Calculations on the gas-phase reaction FeCpEt(CO)2 → FeEt(CO)2 + Cp with PBE0-D3(BJ) (remark: not checked against measurements) yield a bond dissociation enthalpy at 298 K of 297.7 kJ mol⁻¹ and a ΔS(298 K, 1 bar) for the reaction of 213 J/(mol K). With r2SCAN+rVV10, we obtain for a (001)-oriented ferroelectric BaTiO₃ film (P4mm) sandwiched between short-circuited cobalt-terminated CoAl(001) electrodes (17 cation planes thick, ending in TiO2, CsCl-type CoAl strained to fit the film, abrupt single-domain model, at the interface that the polarization points away from) (remark: not checked against measurements) a number of contacts from film O to electrode Co, normalized by interface area of 12.7 per nm², a minimum O(film)–Co(electrode) interatomic distance d_min of 1.87 angstrom, a mean separation of film O and electrode Co atoms in contact across the interface of 1.87 angstrom, a number of contacts from film Ti to electrode Co, normalized by interface area of 25.4 per nm², a minimum Ti(film)–Co(electrode) interatomic distance d_min of 2.79 angstrom and a mean separation of film Ti and electrode Co atoms in contact across the interface of 2.79 angstrom. Calculations on Ir(cyclo[C(CHCH3)CHCHCHCH]) adsorbed on Ir(111) precovered with 5.8 O per nm² (1.03 nm² cell) with rev-vdW-DF2 yield a d_min(Ir_ads-Ir_surf) of 2.55 angstrom, a longest C-C bond length in the adsorbate of 1.49 angstrom and a longest intra-adsorbate Ir-C bond length of 2.25 angstrom. Calculations on the reaction BH3(g) → BH2* + H* (dissociative adsorption; BH2 goes to the Ge atom and H to the Si atom) at the two atoms of one dimer (bare Ge and bare Si) on clean (001) surface of germanium with 2×1 periodicity (2.56 nm² cell) with HSE06-D3(BJ)//r2SCAN+rVV10 (remark: r2SCAN+rVV10 missed its lab check on barriers; other bonds change too) yield an activation energy of the reverse reaction of 0.28 eV. With r2SCAN molecular dynamics, we obtain for one impact of a neutral 25 eV Ar atom on Si₃N₄ (amorphous, with F and NH, rearranged) (incident along the normal, aimed at a point 0.1 Å from the middle of the widest gap between the top atoms, on a line that passes 0.24 Å from H 1.7 Å below the top and 0.37 Å from N 2.5 Å below the top, slab at 0 K, depths below the host's highest atom, negative above it) (remark: the total energy wasn't well conserved; one trajectory, not a mean; a learned potential made the glass) a rise in potential energy 1.2 fs into the simulation of -0.05 eV, a rise in potential energy 7.1 fs into the simulation of 0.03 eV, a rise in potential energy 13 fs into the simulation of 1.08 eV, a rise in potential energy 19.7 fs into the simulation of 5.28 eV, a rise in potential energy 24.3 fs into the simulation of 8.23 eV and a rise in potential energy 27.8 fs into the simulation of 7.93 eV. With RPBE//r2SCAN+rVV10, we obtain for the reaction O-H* + O-SiH2(NEt2)* → (O)2SiH2* + HNEt2 (later ligand exchange; following O-H* + SiH2(NEt2)2 → O-SiH2(NEt2)* + HNEt2; the grafted Si is bonded to one O of the surface) on hydroxylated α-Al2O3(0001), with 15.3 bridging OH per nm² (1.37 nm² cell) (remark: not checked against measurements) a ΔE_rxn (separated products, best site found) of -0.51 eV and an energy change of reaction up to the adsorbed products of 0.61 eV. With r2SCAN, we obtain for F segregant at the N-terminated Rh(111)/TiN(111) coincidence interface (one solute atom per 1.00 nm², matched at 16:13 surface cells, rotated by 13.9°, TiN strained by -0.4% and -0.4%) (remark: not checked against measurements; an idealized interface, with no sites tried inside the TiN; a lower, rearranged form isn't counted; the host has moments that may be an artifact) a free-surface segregation energy of a solute from a substitutional site in bulk Rh to the Rh fracture surface (negative if bound) of -3.72 eV. With PBEsol, we obtain for a vacancy on the In sublattice of zinc-blende indium(III) phosphide (F4̄3m, #216) (charge -3) (remark: from a small supercell, whose images affect the defect strongly; a lower structure may have been missed; this charge state may not be the stable one) a vacancy–P distance (4 nearest P atoms) of 2.20 angstrom. Calculations on Li on Zn's site in InGaZnO4 (P2/m) (Ga and Zn ordered in rows, charge +1, spin 1, about C1 symmetry) with HSE06 yield a total spin population on the Ga atoms of -0.04 electrons, a total spin population on the In atoms of -0.01 electrons, a total spin population on the Li atoms of -0.01 electrons, a total spin population on the O atoms of 2.04 electrons and a total spin population on the Zn atoms of 0.01 electrons. Calculations on the gas-phase bond fission of SnCl₃Br yielding SnCl₂Br + Cl with B2GP-PLYP-D3(BJ)//ωB97X-D3(BJ) (remark: not checked against measurements) yield a BDE at 0 K of 3.46 eV. Calculations on gaseous SiF2(NHMe) (name: difluoro(methylamido)silicon) with binary-encounter-Bethe (BEB) theory on Hartree-Fock orbitals with an ωB97M-V threshold (remark: not checked against measurements) yield a σ_ion (total, electron impact, 10 eV) of 0.151 Å², a σ_ion (total, electron impact, 12 eV) of 0.388 Å², a σ_ion (total, electron impact, 15 eV) of 0.902 Å², a σ_ion (total, electron impact, 20 eV) of 2.23 Å², a σ_ion (total, electron impact, 30 eV) of 5.10 Å² and a σ_ion (total, electron impact, 50 eV) of 7.91 Å². Calculations on one N2 molecule in organosilicate glass (SiCOH) with one methyl group to each Si (modelled as Si22C22O33H66) (at one cell's bottleneck, centred 1.95 Å from the nearest atom of the undisturbed glass, closest contact N to H 2.54 Å) with transition-state theory on r2SCAN+rVV10 (remark: not checked against measurements; the glass is a bond-switching model; the top is approximate, as no saddle converged; uncertain by an order of magnitude or more; a real film may be far more permeable) yield a log10(P in mol/m/s/Pa) for the given cell, dilute-gas regime, 25 °C of -16.1, a log10(P in mol/m/s/Pa) for the given cell, dilute-gas regime, 200 °C of -15.3 and a log10(P in mol/m/s/Pa) for the given cell, dilute-gas regime, 400 °C of -14.8. Calculations on monoclinic (P21/c) HfO2 with Si on 9.38% of the cation sites (stress-free, one quasi-random Hf29Si3O64 cell) with HSE06 on r2SCAN+rVV10 geometries (remark: not checked against measurements; the polar phase is strongly distorted; the monoclinic phase is strongly distorted) yield a relative energy with respect to the ferroelectric Pca2_1 phase of -52.8 meV per formula unit. With ωB97M-V//ωB97X-D3(BJ), we obtain for the gas-phase ion-pair formation e⁻ + ZrCp(OH)3 → ZrCp(OH)2⁺ + OH⁻ + e⁻ (remark: not checked against measurements) a thermodynamic energy threshold E_thr at 0 K of 9.24 eV. With LAK on r2SCAN geometries, we obtain for an O atom (neighbours Ga at 1.84 Å (which has 4 O), In at 2.15 Å (6 O), In at 2.22 Å (4 O); 5.13 Å from the defect) at an O vacancy (charge +1; the missing O was bonded to 1 In, 1 Ga and 1 Zn; nearest metals Zn at 2.1 Å, In at 2.4 Å, Ga at 2.4 Å, Ga at 2.6 Å and Zn at 3.2 Å) in non-crystalline In–Ga–Zn oxide with [In]:[Ga]:[Zn] = 3:2:1 (remark: a learned potential made the glass; this form is never the stable one in HSE06) a s contribution to the local spin moment in the PAW sphere of 0.005 electrons and a p spin population ρp inside the atom's PAW sphere of 0.073 electrons. With PBEsol, we obtain for S substituting for Al at the Σ5 (310)[001] symmetric tilt grain boundary in L12 Al3Sc (one solute atom per 1.06 nm²) (remark: not checked against measurements) a Δ(2γ_int) per solute atom in the Rice-Wang model, solute at its most stable site on either fracture surface (negative = embrittling) of -0.90 eV. With r2SCAN, we obtain for an O atom (bonded to 1 In, 2 Ga and 1 Zn; 3.39 Å from the defect) at an O vacancy holding one H (charge -1; as H on metal; the missing O was bonded to 3 In and 1 Zn; nearest metals Ga at 1.7 Å, In at 1.7 Å, In at 2.5 Å, In at 2.9 Å and Zn at 3.2 Å) in amorphous In-Ga-Zn oxide (In:Ga:Zn = 4:1:1) (remark: not checked against measurements; a learned potential made the glass; metals trap two of the electrons, and in HSE06 such forms are almost never as stable as charge +1; without the cell's charged background, about 0.2 eV higher per unit of positive charge; with the core hole its sign may differ) an initial-state ΔBE(O 1s) vs. the O mean in the defect-free film of 0.09 eV and an initial-state ΔBE(O 1s) vs. the same atom without the defect of -0.15 eV. Calculations on cyclo[CH₂CH₂CH₂CH₂CH₂CH₂]* -> cyclo[CH₂CH₂CH₂CH₂CH₂CH]* + H* on Si-terminated Mo₃Si(110) with RPBE//rev-vdW-DF2 (remark: the barrier may be too low, as DFT didn't follow the whole path) yield a transition-state energy referenced to the vapor-phase reactant of 1.87 eV. With B3LYP-D4/C-PCM, we obtain for the third intermediate in the aqueous cleavage of the Si-O bond of SiF3-OSi(CH3)3 (a cluster model of a silylated oxide or low-k film) by H3PO4 (3 further explicit waters, etchant at 1 mol/L, associative path; at this point: adduct) a length of the Si–O bond to the leaving group of 1.838 angstrom. Calculations on the etch step (*Si)(*SiF)SiF2 + HF(g) → (*Si)SiF3 + *SiHF (HF breaking the Si-Si chain bond; once the site has reacted with 1 F2) on F-terminated Si(110) (one F per surface Si atom) (1.25 nm² cell) with transition-state theory on rev-vdW-DF2//r2SCAN+rVV10 (remark: r2SCAN+rVV10 missed its lab check on barriers) yield a log10 of the reaction rate per free site in s⁻¹ from the gas phase at 1 Torr and 25 °C of -17.3, a log10 of the reaction rate per free site in s⁻¹ from the gas phase at 1 Torr and 250 °C of -8.8, a log10 of the reaction rate per free site in s⁻¹ from the gas phase at 1 Torr and 600 °C of -4.2, a log10 of the rate constant in s⁻¹ for passage from the adsorbed state through the TS at 25 °C of -11.1 and a log10 of the rate constant in s⁻¹ for passage from the adsorbed state through the TS at 250 °C of -1.4. Calculations on a La-on-Li substitution in ferroelectric LN with HSE06 (remark: a further charge may be stable) yield a lowest stable charge state of 0.00 e. Calculations on Mo–N(CH₃)₂ bond cleavage in adsorbed Mo(N(CH₃)₂) on Mo(111), with both fragments staying adsorbed with optB88-vdW//rev-vdW-DF2 (remark: this method puts whole depositions too far uphill) yield a ΔEr (each adsorbed species calculated separately) of 0.23 eV. With PBEsol on r2SCAN geometries, we obtain for substitutional F on the Si site at a stacking fault on the (001) plane in orthorhombic titanium disilicide (Fddd, #70) (with a shift of 1/4[110], axes b < a < c) (remark: not checked against measurements; a lower structure may be missing) a segregation energy at the site closest to the fault plane (negative = bound) of -0.218 eV. With transition-state theory on ωB97M-V//r2SCAN+rVV10, we obtain for the reaction Hf-O-H* + Zr(NMe2)4 → Hf-O-Zr(NMe2)3* + HNMe2 (next cycle's ligand exchange; following O-H* + HfCl4 → O-HfCl3* + HCl and then O-HfCl3* + H2O → O-HfCl2(OH)* + HCl and then O-HfCl2(OH)* + H2O → O-HfCl(OH)2* + HCl and then O-HfCl(OH)2* + H2O → O-Hf(OH)3* + HCl; the grafted Hf is bonded to one O and one OH of the surface) on hydroxylated (101) surface of α-cristobalite SiO₂, 4.9 OH nm⁻², all single silanols (1.63 nm² cell) (remark: r2SCAN+rVV10 missed its lab check on barriers; the products lie above the transition state) a common logarithm of the rate constant in s⁻¹ for the adsorbed reactant to cross the barrier at 100 °C of 9.2, a common logarithm of the rate constant in s⁻¹ for the adsorbed reactant to cross the barrier at 200 °C of 9.9, a common logarithm of the rate constant in s⁻¹ for the adsorbed reactant to cross the barrier at 300 °C of 10.4 and a common logarithm of the rate constant in s⁻¹ for the adsorbed reactant to cross the barrier at 400 °C of 10.7.